antifluorite K2IrCl6: calculated and measured properties

Formation energy
- calculated, PBE: -1.224 eV/atom
- calculated, r2SCAN+rVV10: -1.483 eV/atom
- measured: -1197 kJ/mol, or -1.378 eV/atom (formation enthalpy, single crystal, 298 K)